DFT results

Zr3C2Sn MAX phase was studied in DFT (PBEsol), where its density of electronic states g(E) within roughly 0.4 eV on either side of the Fermi level equals 0.266 states/eV per atom.
Within DFT-LDA, neutral Ag_i in ZrAgAl (P31m, no. 157) (supercell of 27 atoms) is found to have a density of electronic states g(E) within roughly 0.4 eV on either side of the Fermi level of 0.601 states/eV per atom.
Ag_Rh (next to 12 Nb and 2 Rh) in Nb13Rh3 (Amm2, no. 38) (substituted fraction x = 1/6) was studied in DFT (r2SCAN), where its density of electronic states g(E) within roughly 0.4 eV on either side of the Fermi level equals 0.816 states/eV per atom.
Neutral V_Ti (next to 6 Al, 6 Pd and 2 Ti) in Ti3Pd2Al2 (R-3m, no. 166) (supercell of 28 atoms) was studied in hybrid DFT (HSE06), where its density of electronic states g(E) within roughly 0.4 eV on either side of the Fermi level equals 0.348 states/eV per atom, its spin polarization P close to the Fermi level equals 15.99 %, its total magnetic moment per cell equals 14.26 μB and its largest atomic spin magnetic moment equals 1.322 μB.
Within rev-vdW-DF2, P_Se (site 2 of 4) in HfSeTe (Pm, no. 6) (substituted fraction x = 1/8) is found to have a density of electronic states g(E) within roughly 0.4 eV on either side of the Fermi level of 0.224 states/eV per atom.
Within hybrid DFT (HSE06), neutral Co_Hf in Hf2Co6B (P4/mmm, no. 123) (supercell of 36 atoms) (remark: doubtful: the cells may be in different spin or electronic states, so their differences needn't come from the stated change) is found to have a density of electronic states g(E) within roughly 0.4 eV on either side of the Fermi level of 0.323 states/eV per atom, a spin polarization P close to the Fermi level of 15.71 %, a total magnetic moment per cell of 32.98 μB and a largest atomic spin magnetic moment of 2.367 μB.
Zr4CuGa (P4/mcc, no. 124) was studied in hybrid DFT (HSE06), where its density of electronic states g(E) within roughly 0.4 eV on either side of the Fermi level equals 0.949 states/eV per atom.
A neutral Cr-on-Ni antisite (next to 12 Ni) in CrNi3 (P4/mmm) (36-atom cell) was studied in DFT (r2SCAN) (remark: doubtful), where its density of electronic states g(E) within roughly 0.4 eV on either side of the Fermi level equals 1.044 states/eV per atom, its spin polarization P close to the Fermi level equals -21.19 %, its total magnetic moment per cell equals 14.94 μB and its largest atomic spin magnetic moment equals 2.400 μB.
A vanadium-for-Ti substitution in TiNbSi2As2 (P4mm, no. 99) (substituted fraction x = 1/4) was studied in hybrid DFT (HSE06), where its density of electronic states g(E) within roughly 0.4 eV on either side of the Fermi level equals 0.225 states/eV per atom.
Within DFT (PBEsol), Co_Pt (site 2 of 3) in La3Pt4 (R-3, no. 148) (substituted fraction x = 1/16) is found to have a density of electronic states g(E) within roughly 0.4 eV on either side of the Fermi level of 0.482 states/eV per atom.
cubic VN was studied in SCAN, where its density of electronic states g(E) within roughly 0.4 eV on either side of the Fermi level equals 0.830 states/eV per atom.
In_Sb in ScHfSb (P4/nmm, no. 129) (substituted fraction x = 1/8) was studied in N12, where its density of electronic states g(E) within roughly 0.4 eV on either side of the Fermi level equals 0.814 states/eV per atom.
Within DFT (r2SCAN), HfTaSSe3 (P3m1, no. 156) is found to have a density of electronic states g(E) within roughly 0.4 eV on either side of the Fermi level of 0.346 states/eV per atom.
Ti4InBiN2 (P-6m2, no. 187) was studied in DFT (PBEsol), where its density of electronic states g(E) within roughly 0.4 eV on either side of the Fermi level equals 0.628 states/eV per atom.
Neutral V_Au (next to 4 Au, 6 Mn and 2 Pd) in Mn2PdAu3 (Cmmm, no. 65) (supercell of 36 atoms) was studied in DFT (r2SCAN), where its density of electronic states g(E) within roughly 0.4 eV on either side of the Fermi level equals 0.379 states/eV per atom, its total magnetic moment per cell equals 0.000 μB and its largest atomic spin magnetic moment equals 4.396 μB.
TiNbSi4 (C2/m, no. 12) was studied in hybrid DFT (HSE06), where its density of electronic states g(E) within roughly 0.4 eV on either side of the Fermi level equals 0.324 states/eV per atom.
Within r2SCAN+rVV10, Zn_Tl in PdAgTl2Cl6 (Fm-3m, no. 225) (substituted fraction x = 1/8) (remark: doubtful) is found to have a density of electronic states g(E) within roughly 0.4 eV on either side of the Fermi level of 0.314 states/eV per atom.
BaAu4Bi (F-43m, no. 216) was studied in DFT-LDA, where its density of electronic states g(E) within roughly 0.4 eV on either side of the Fermi level equals 0.338 states/eV per atom.
Within GFN1-xTB (tight binding), a neutral S vacancy (next to 1 Mo and 2 W) in W2TiMoS8 (Pmm2) (24-atom cell) (remark: doubtful: it relaxed to a cell whose proportions differ from the given one's by over 8%) is found to have a density of electronic states g(E) within roughly 0.4 eV on either side of the Fermi level of 0.416 states/eV per atom.
A neutral C interstitial in Ir7Ga (Fm-3m) (32-atom cell) was studied in optB88-vdW, where its density of electronic states g(E) within roughly 0.4 eV on either side of the Fermi level equals 0.811 states/eV per atom.
Neutral V_Te (site 3 of 5) in TiPt4Se5Te5 (P3m1, no. 156) (supercell of 45 atoms) was studied in vdW-DF-C09, where its density of electronic states g(E) within roughly 0.4 eV on either side of the Fermi level equals 0.429 states/eV per atom and its largest atomic spin magnetic moment equals 0.011 μB.
A neutral C vacancy (site 1 of 5) in TiSi3TaC5 (P3m1) (40-atom cell) was studied in DFT (PBEsol), where its density of electronic states g(E) within roughly 0.4 eV on either side of the Fermi level equals 0.204 states/eV per atom.
In3Al5P6Sb2 (Cm, no. 8) was studied in hybrid DFT (HSE06), where its density of electronic states g(E) within roughly 0.4 eV on either side of the Fermi level equals 0.046 states/eV per atom.
Within vdW-DF2, neutral C_i in MnAgZn (P4/nmm, no. 129) (supercell of 24 atoms) (remark: doubtful) is found to have a density of electronic states g(E) within roughly 0.4 eV on either side of the Fermi level of 0.510 states/eV per atom, a spin polarization P close to the Fermi level of -2.96 %, a total magnetic moment per cell of 0.672 μB and a largest atomic spin magnetic moment of 2.464 μB.
4Hb-TaS2 was studied in r2SCAN+D3(BJ)-ATM+SOC, where its density of electronic states g(E) within roughly 0.4 eV on either side of the Fermi level equals 0.502 states/eV per atom.
Within rVV10, Pt substituting for Ag (11-fold site) in Au2Ag7 (P-62m) (1 in 21) is found to have a density of electronic states g(E) within roughly 0.4 eV on either side of the Fermi level of 0.292 states/eV per atom.
A neutral Rh vacancy in MgRh2Si (Cmcm) (24-atom cell) was studied in DFT (PBEsol), where its density of electronic states g(E) within roughly 0.4 eV on either side of the Fermi level equals 0.505 states/eV per atom.
Within hybrid DFT (HSE06), Ca3Ir4Sn4 (I-43m, no. 217) is found to have a density of electronic states g(E) within roughly 0.4 eV on either side of the Fermi level of 0.400 states/eV per atom.
Within DFT (PBEsol), neutral V_Hf (14-fold site) in Hf6Zr2Mn (P-62m, no. 189) (supercell of 27 atoms) is found to have a density of electronic states g(E) within roughly 0.4 eV on either side of the Fermi level of 1.202 states/eV per atom.
Neutral V_Hf in Hf2GeAs3 (P-4m2, no. 115) (supercell of 24 atoms) was studied in OFR2 (remark: doubtful: the average over energy may be far from the value at the Fermi level itself, and can even change the other way), where its density of electronic states g(E) within roughly 0.4 eV on either side of the Fermi level equals 0.376 states/eV per atom.
Re_Ge (site 2 of 3) in IrGe4 (P3_121, no. 152) (substituted fraction x = 1/24) was studied in hybrid DFT (HSE06), where its density of electronic states g(E) within roughly 0.4 eV on either side of the Fermi level equals 0.243 states/eV per atom.
Within MVS, Mg2Rh (C2/m, no. 12) is found to have a density of electronic states g(E) within roughly 0.4 eV on either side of the Fermi level of 0.324 states/eV per atom.